First-principles data

According to r2SCAN+U+rVV10, NiO2 (Pnnm) has a magnetic moment per atom of 0.00 Bohr magnetons per atom.
According to r2SCAN+rVV10, monoclinic In₂Te₃Se₂ (Cm) has a magnetic moment per atom of 0.00 Bohr magnetons per atom.
According to PBEsol, GaV12O6 (R-3) has a magnetic moment per atom of 0.00 Bohr magnetons per atom.
At the r2SCAN+rVV10 level, tetragonal ordered Mg₀.₅Hg₀.₅Te (I4̄2d) shows a magnetic moment per atom of 0.00 Bohr magnetons per atom.